Compound & Symmetry & Case & Theory & Result \\
\hline
intermetallic CdLaZnIn2 & #107 & - & r²SCAN & ρλ figure of merit for c-axis transport 43.60 10⁻¹⁶ Ω m² \\
SrMgCu$_{2}$Ga$_{2}$ & P$\bar{3}$m1, no. 164 & cell parameters taken from SrMgAu$_{2}$Ga$_{2}$ & GGA-PBEsol & ρλ figure of merit for c-axis transport 44.97 10⁻¹⁶ Ω m² \\
Hf2Ge & I4/mcm & - & r²SCAN & ρλ figure of merit for c-axis transport 10.88 10⁻¹⁶ Ω m² \\
Cu2GaIn3 & P-4m2 & - & GGA-PBEsol & ρλ figure of merit for c-axis transport 9.616 10⁻¹⁶ Ω m² \\
BaPtSn3 & I4mm & - & r²SCAN & ρλ figure of merit for c-axis transport 26.30 10⁻¹⁶ Ω m² \\
Ca$_{2}$Au & I4/mmm, no. 139 & - & GGA-PBEsol & ρλ figure of merit for c-axis transport 13.18 10⁻¹⁶ Ω m²; isotropic Poisson ratio (VRH) 0.284; longitudinal sound speed in the polycrystalline material 3.190 km s⁻¹; polycrystalline shear wave velocity 1.752 km s⁻¹; Debye temperature from elastic constants 190.7 K \\
Y$_{2}$ZrAg$_{3}$ & P$\bar{3}$m1, no. 164 & cell parameters taken from Y$_{2}$ZrRh$_{3}$ & GGA-PBEsol & ρλ figure of merit for c-axis transport 8.832 10⁻¹⁶ Ω m² \\
In$_{2}$YSi$_{2}$ & I4/mmm, no. 139 & - & r²SCAN & ρλ figure of merit for c-axis transport 5.880 10⁻¹⁶ Ω m² \\
NbCu$_{2}$Al$_{3}$ & P4/mmm, no. 123 & cell parameters taken from NbPd$_{2}$Al$_{3}$ & r²SCAN & ρλ figure of merit for c-axis transport 15.28 10⁻¹⁶ Ω m² \\
BaPt$_{2}$Ga$_{2}$ & I4/mmm, no. 139 & - & GGA-PBEsol & ρλ figure of merit for c-axis transport 21.97 10⁻¹⁶ Ω m² \\
SrLaCu$_{2}$As$_{2}$ & P$\bar{3}$m1, no. 164 & cell parameters taken from SrLaPt$_{2}$As$_{2}$ & GGA-PBEsol & ρλ figure of merit for c-axis transport 126.2 10⁻¹⁶ Ω m² \\
MgY$_{2}$Rh & P4/mmm, no. 123 & - & r²SCAN & ρλ figure of merit for c-axis transport 15.65 10⁻¹⁶ Ω m² \\
In3Sn & I4/mmm & - & r²SCAN & ρλ figure of merit for c-axis transport 7.244 10⁻¹⁶ Ω m² \\
Sc2HfAg & P4/mmm & - & GGA-PBEsol & ρλ figure of merit for c-axis transport 16.55 10⁻¹⁶ Ω m²; isotropic Poisson ratio (VRH) 0.289; longitudinal sound speed in the polycrystalline material 4.310 km s⁻¹; polycrystalline shear wave velocity 2.348 km s⁻¹; Debye temperature from elastic constants 284.0 K \\
YV$_{2}$Ge$_{2}$ & I4/mmm, no. 139 & - & GGA-PBEsol & ρλ figure of merit for c-axis transport 34.59 10⁻¹⁶ Ω m²; isotropic Poisson ratio (VRH) 0.320 \\
LaPtZnAl2 & I4mm & - & r²SCAN & ρλ figure of merit for c-axis transport 21.84 10⁻¹⁶ Ω m² \\
Ti$_{3}$MoGe$_{2}$ & P$\bar{3}$m1, no. 164 & - & r²SCAN & ρλ figure of merit for c-axis transport 9.753 10⁻¹⁶ Ω m² \\
CuAl$_{4}$Si & R$\bar{3}$m, no. 166 & - & GGA-PBEsol & ρλ figure of merit for c-axis transport 18.45 10⁻¹⁶ Ω m² \\
TiZr$_{4}$ & I4/m, no. 87 & - & r²SCAN & ρλ figure of merit for c-axis transport 9.620 10⁻¹⁶ Ω m² \\
Ba$_{3}$Al$_{2}$Zn & P4/mmm, no. 123 & - & GGA-PBEsol & ρλ figure of merit for c-axis transport 22.18 10⁻¹⁶ Ω m² \\
Sc$_{3}$Pd$_{2}$Zn & P4/mmm, no. 123 & - & GGA-PBEsol & ρλ figure of merit for c-axis transport 21.04 10⁻¹⁶ Ω m²; isotropic Poisson ratio (VRH) 0.315; longitudinal sound speed in the polycrystalline material 5.067 km s⁻¹; polycrystalline shear wave velocity 2.633 km s⁻¹; Debye temperature from elastic constants 337.3 K \\
SrAuCuSi2 & I-4m2 & - & r²SCAN & ρλ figure of merit for c-axis transport 11.43 10⁻¹⁶ Ω m² \\
Hf$_{2}$TaCN & R3m, no. 160 & cell parameters taken from Hf$_{2}$ZrCN & r²SCAN & ρλ figure of merit for c-axis transport 18.92 10⁻¹⁶ Ω m² \\
BaCu$_{2}$AsP & I4mm, no. 107 & - & r²SCAN & ρλ figure of merit for c-axis transport 21.13 10⁻¹⁶ Ω m² \\